Computed values

[DFT-r2SCAN] S at the coincidence interface of Mo(110) with TiN(001), one solute atom per 0.84 nm², matched at 12:10 surface cells, rotated by 26.2°, TiN strained by -1.9% and -4.1% (remark: this method missed its lab check; an idealized interface, with no sites tried inside the TiN; the fracture surfaces are metastable): Rice-Wang change in the work of separation per solute atom (negative if embrittling) (solute on the TiN fracture surface) = 0.96 eV, change in the work of separation per area (solute on the TiN fracture surface) = 0.18 J/m²
[DFT-r2SCAN] N interstitial at the coincidence-site-lattice interface between B20 CoSi(001) and Ti-terminated TiN(111), A = 1.15 nm² per solute, coincidence lattice of 6:15 surface meshes, azimuthal rotation 0°, TiN strained by 1.5% and -2.4% (remark: this method missed its lab check; an idealized interface, with no sites tried inside the TiN; the host has moments that may be an artifact; the interface was relaxed in a higher electronic state; the conductor would break within itself first): Rice-Wang change in the work of separation per solute atom (negative if embrittling) (solute on the TiN fracture surface) = -1.84 eV, change in the work of separation per area (solute on the TiN fracture surface) = -0.26 J/m²
[RPBE] magnesium at the [1-10] tilt Σ3 (112) symmetric coincidence-site-lattice grain boundary in BCC Mo, solute coverage of one atom per 0.73 nm² (remark: only its sign in r2SCAN was checked against measurements): Rice-Wang change in the work of separation per solute atom (negative if embrittling) (solute left where the cleavage finds it) = -1.31 eV
[RPBE] hcp-Ru STGB (11-24)[1-100] with H solute, solute coverage of one atom per 0.65 nm² (remark: only its sign in r2SCAN was checked against measurements): Rice-Wang change in the work of separation per solute atom (negative if embrittling) (solute at its most stable site on either fracture surface) = -0.50 eV
[DFT-r2SCAN] Cl at the Σ7 (321)[-111] symmetric tilt grain boundary in fcc Ir, one solute atom per 0.83 nm² (remark: only its sign was checked against measurements): Rice-Wang change in the work of separation per solute atom (negative if embrittling) (solute left where the cleavage finds it) = -3.74 eV, change in the work of separation per area (solute left where the cleavage finds it) = -0.72 J/m²
[RPBE] F-doped Σ9 (114)[1-10] symmetric tilt grain boundary of fcc Rh, solute coverage of one atom per 1.23 nm² (remark: only its sign in r2SCAN was checked against measurements; the fracture surfaces are metastable): Rice-Wang change in the work of separation per solute atom (negative if embrittling) (solute left where the cleavage finds it) = -2.97 eV
[RPBE] Ag at the Σ5 (310)[001] symmetric tilt grain boundary in fcc Cu, one solute atom per 0.81 nm² (remark: only its sign in r2SCAN was checked against measurements): Rice-Wang change in the work of separation per solute atom (negative if embrittling) (solute at its most stable site on either fracture surface) = -0.10 eV
[RPBE] interstitial O at the metastable form of the coincidence interface of Al-terminated θ-CuAl2(001) with N-terminated WC-type TaN(0001), A = 1.08 nm² per solute, coincidence lattice of 3:15 surface meshes, azimuthal rotation 15°, TaN strained by 0.1% and -3.7% (remark: the same calculation in r2SCAN missed its lab check; an idealized interface, with no sites tried inside the TaN; the clean interface may be only metastable; a lower structure may exist; the fracture surfaces are metastable; the conductor would break within itself first): Rice-Wang change in the work of separation per solute atom (negative if embrittling) (solute on the TaN fracture surface) = 0.69 eV
[DFT-PBEsol] S at the Mo/β-Si3N4 coincidence phase boundary, (110) plane of Mo against (0001) plane of β-Si3N4, A = 1.05 nm² per solute, coincidence lattice of 15:2 surface meshes, azimuthal rotation 19.5°, Si3N4 strained by 3.6% and 1.5% (remark: the same calculation in r2SCAN missed its lab check; an idealized interface, with no sites tried inside the Si3N4; the fracture surfaces are metastable): Rice-Wang change in the work of separation per solute atom (negative if embrittling) (solute on the Mo fracture surface) = -1.92 eV
[RPBE] Zn-segregated Cu(111)/Ru(0001) coincidence interface, 1 solute per 0.72 nm², 13:12 surface unit cell match, twist angle 16.1°, Ru strain -2.7% and -2.7% (remark: the same calculation in r2SCAN missed its lab check; an idealized interface, with no sites tried inside the Ru; the conductor would break within itself first): Rice-Wang change in the work of separation per solute atom (negative if embrittling) (solute on the Ru fracture surface) = 0.06 eV
[RPBE] Fe at the Cu/β-Si3N4 coincidence phase boundary, (111) plane of Cu against (0001) plane of β-Si3N4, A = 0.50 nm² per solute, coincidence lattice of 9:1 surface meshes, azimuthal rotation 0°, Si3N4 strained by -0.3% and -0.3% (remark: the same calculation in r2SCAN missed its lab check; an idealized interface, with no sites tried inside the Si3N4; the conductor would break within itself first; the fracture surfaces are metastable): Rice-Wang change in the work of separation per solute atom (negative if embrittling) (solute on the Cu fracture surface) = 0.47 eV
[DFT-r2SCAN] As substituting for Si at the coincidence interface of C54 TiSi2(001) with Ta-terminated WC-type TaN(0001), one solute atom in 1.38 nm², cells matched 7:19 at the surfaces, in-plane twist 4.2°, TaN strains -1.2% and -1.8%, abc setting ordered shortest to longest (remark: this method missed its lab check; an idealized interface, with no sites tried inside the TaN; the host has moments that may be an artifact; the conductor would break within itself first): Rice-Wang change in the work of separation per solute atom (negative if embrittling) (solute on the TaN fracture surface) = -1.58 eV, change in the work of separation per area (solute on the TaN fracture surface) = -0.18 J/m²
[RPBE] interstitial carbon at the Σ = 5 (210)[001] symmetrical tilt grain boundary in fluorite-type NiSi2, solute coverage of one atom per 1.30 nm² (remark: not checked against measurements; the cut leaves faces that lie above the crystal's plain ones): Rice-Wang change in the work of separation per solute atom (negative if embrittling) (solute left where the cleavage finds it) = 0.49 eV
[RPBE] interfacial Si in the Mo(110)/SiO2(0001) coincidence interface (crystalline SiO2, α-quartz structure, O-terminated), A = 1.19 nm² per solute, coincidence lattice of 17:6 surface meshes, azimuthal rotation 4.7°, SiO2 strained by -0.9% and -4.3% (remark: the same calculation in r2SCAN missed its lab check; an idealized interface, with no sites tried inside the SiO2; the partner has distorted; the conductor would break within itself first; the fracture surfaces are metastable; the bare oxygen-rich face may have a lower form): Rice-Wang change in the work of separation per solute atom (negative if embrittling) (solute on the Mo fracture surface) = -0.59 eV
[RPBE] Cd-doped Σ9 (221)[1-10] symmetric tilt grain boundary of fcc Al, solute coverage of one atom per 0.96 nm² (remark: only its sign in r2SCAN was checked against measurements): Rice-Wang change in the work of separation per solute atom (negative if embrittling) (solute at its most stable site on either fracture surface) = -0.62 eV
[DFT-PBEsol] interstitial N at the coincidence interface of B20 CoSi(001) with Ru(0001), 1 solute per 0.96 nm², 5:15 surface unit cell match, twist angle 11.6°, Ru strain 2.5% and -1.4% (remark: the same calculation in r2SCAN missed its lab check; an idealized interface, with no sites tried inside the Ru; the interface was relaxed in a higher electronic state; the conductor would break within itself first): Rice-Wang change in the work of separation per solute atom (negative if embrittling) (solute on the CoSi fracture surface) = -0.49 eV
[DFT-PBEsol] C at the coincidence boundary between Ru (0001) and 3C-SiC (111) terminated by Si, A = 0.76 nm² per solute, coincidence lattice of 4:3 surface meshes, azimuthal rotation 30°, SiC strained by 1.4% and 1.4% (remark: the same calculation in r2SCAN missed its lab check; an idealized interface, with no sites tried inside the SiC; includes a transfer of charge that parted faces wouldn't have): Rice-Wang change in the work of separation per solute atom (negative if embrittling) (solute on the SiC fracture surface) = -0.62 eV
[RPBE] interstitial H at the coincidence interface of tetragonal MoSi2(110) with N-terminated WC-type TaN(0001), one solute atom per 0.71 nm², matched at 4:9 surface cells, rotated by 0.1°, TaN strained by 2.8% and 2.5% (remark: the same calculation in r2SCAN missed its lab check; an idealized interface, with no sites tried inside the TaN; the fracture surfaces are metastable): Rice-Wang change in the work of separation per solute atom (negative if embrittling) (solute on the MoSi2 fracture surface) = -0.03 eV
[RPBE] C interstitial at the coincidence-site-lattice interface between Al3Sc(111) and O-terminated α-SiO2(0001) (quartz), A = 0.87 nm² per solute, coincidence lattice of 3:4 surface meshes, azimuthal rotation 30°, SiO2 strained by 1.7% and 1.7% (remark: the same calculation in r2SCAN missed its lab check; an idealized interface, with no sites tried inside the SiO2; the partner has distorted; a lower structure may exist; the fracture surfaces are metastable; the conductor would break within itself first; the bare oxygen-rich face may have a lower form): Rice-Wang change in the work of separation per solute atom (negative if embrittling) (solute on the Al3Sc fracture surface) = 0.10 eV
[DFT-r2SCAN] interfacial Ta in the Cu(111)/Ti-TiN(111) coincidence interface (Ti-terminated TiN), A = 0.66 nm² per solute, coincidence lattice of 4:3 surface meshes, azimuthal rotation 30°, TiN strained by -2.4% and -2.4% (remark: this method missed its lab check; an idealized interface, with no sites tried inside the TiN; the conductor would break within itself first): Rice-Wang change in the work of separation per solute atom (negative if embrittling) (solute on the TiN fracture surface) = 1.38 eV, change in the work of separation per area (solute on the TiN fracture surface) = 0.33 J/m²
[DFT-r2SCAN] O at the coincidence interface of Rh(111) with Si-terminated 3C-SiC(111), one solute atom per 0.75 nm², matched at 4:3 surface cells, rotated by 30°, SiC strained by 0.7% and 0.7% (remark: this method missed its lab check; an idealized interface, with no sites tried inside the SiC; the conductor would break within itself first; includes a transfer of charge that parted faces wouldn't have): Rice-Wang change in the work of separation per solute atom (negative if embrittling) (solute on the SiC fracture surface) = -2.87 eV, change in the work of separation per area (solute on the SiC fracture surface) = -0.61 J/m²
[RPBE] C at the coincidence interface of Cu(111) with bcc Ta(110), 1 solute per 0.78 nm², 14:10 surface unit cell match, twist angle 10.2°, Ta strain 3.1% and -2.7% (remark: the same calculation in r2SCAN missed its lab check; an idealized interface, with no sites tried inside the Ta; the conductor would break within itself first): Rice-Wang change in the work of separation per solute atom (negative if embrittling) (solute on the Cu fracture surface) = 3.12 eV
[RPBE] interstitial N at the (011) twin boundary in MnP-type NiSi, one solute atom per 0.66 nm² (remark: not checked against measurements): Rice-Wang change in the work of separation per solute atom (negative if embrittling) (solute left where the cleavage finds it) = -1.65 eV
[DFT-PBEsol] Si substituting for Al at the Σ9 (221)[1-10] symmetric tilt grain boundary in CsCl-type RuAl, one solute atom per 0.80 nm² (remark: not checked against measurements): Rice-Wang change in the work of separation per solute atom (negative if embrittling) (solute left where the cleavage finds it) = 0.35 eV
[RPBE] Ru replacing Si at the (011) twin boundary in C54-phase TiSi2, Γ = 1/1.13 atoms/nm², orthorhombic axes labelled so that a < b < c (remark: not checked against measurements; the fracture surfaces are metastable): Rice-Wang change in the work of separation per solute atom (negative if embrittling) (solute at its most stable site on either fracture surface) = -0.77 eV
[RPBE] H in an interstitial site at the commensurate RuAl(110)/TiN(111) interface with N termination on the TiN side, A = 1.64 nm² per solute, coincidence lattice of 13:21 surface meshes, azimuthal rotation 11.3°, TiN strained by 1.7% and -1.2% (remark: the same calculation in r2SCAN missed its lab check; an idealized interface, with no sites tried inside the TiN): Rice-Wang change in the work of separation per solute atom (negative if embrittling) (solute on the TiN fracture surface) = -1.39 eV
[DFT-r2SCAN] interstitial H at the (112)[1-10] symmetric tilt grain boundary in C11b WSi2, one solute atom per 0.82 nm² (remark: not checked against measurements): Rice-Wang change in the work of separation per solute atom (negative if embrittling) (solute at its most stable site on either fracture surface) = -0.83 eV, change in the work of separation per area (solute at its most stable site on either fracture surface) = -0.16 J/m², free-surface segregation energy from an interstitial site in bulk WSi2 (negative if bound) (solute at its most stable site on either fracture surface) = -1.92 eV
[RPBE] Zn at the Ru/TiN coincidence phase boundary, (0001) plane of Ru against the N-terminated (111) plane of TiN, A = 1.01 nm² per solute, coincidence lattice of 16:13 surface meshes, azimuthal rotation 13.9°, TiN strained by 0.3% and 0.3% (remark: the same calculation in r2SCAN missed its lab check; an idealized interface, with no sites tried inside the TiN): Rice-Wang change in the work of separation per solute atom (negative if embrittling) (solute on the TiN fracture surface) = -0.07 eV
[DFT-r2SCAN] B at the coincidence boundary between Ru (0001) and WC-prototype TaN (0001) terminated by Ta, A = 1.01 nm² per solute, coincidence lattice of 16:13 surface meshes, azimuthal rotation 13.9°, TaN strained by 2.2% and 2.2% (remark: this method missed its lab check; an idealized interface, with no sites tried inside the TaN; the host has moments that may be an artifact; the conductor would break within itself first): Rice-Wang change in the work of separation per solute atom (negative if embrittling) (solute on the Ru fracture surface) = 0.52 eV, change in the work of separation per area (solute on the Ru fracture surface) = 0.08 J/m²
[DFT-PBEsol] F at the Ir/β-Si3N4 coincidence phase boundary, (111) plane of Ir against (0001) plane of β-Si3N4, A = 1.60 nm² per solute, coincidence lattice of 25:3 surface meshes, azimuthal rotation 30°, Si3N4 strained by 3.2% and 3.2% (remark: the same calculation in r2SCAN missed its lab check; an idealized interface, with no sites tried inside the Si3N4; includes a transfer of charge that parted faces wouldn't have): Rice-Wang change in the work of separation per solute atom (negative if embrittling) (solute on the Si3N4 fracture surface) = -2.22 eV
[RPBE] Ti substituting for Al at the Σ3 (111)[1-10] symmetric tilt grain boundary in RhAl with the CsCl structure, solute coverage of one atom per 0.61 nm² (remark: not checked against measurements; the fracture surfaces are metastable): Rice-Wang change in the work of separation per solute atom (negative if embrittling) (solute at its most stable site on either fracture surface) = -0.42 eV
[rev-vdW-DF2] S substituting for Mo at the coincidence interface of tetragonal MoSi2(110) with two sheets of graphene, one solute atom per 0.71 nm², matched at 4:13 surface cells, rotated by 13.9°, graphene strained by 2.1% and 1.8% (remark: the same calculation in r2SCAN missed its lab check; an idealized interface, with no sites tried inside the graphene): Rice-Wang change in the work of separation per solute atom (negative if embrittling) (solute on the MoSi2 fracture surface) = -1.57 eV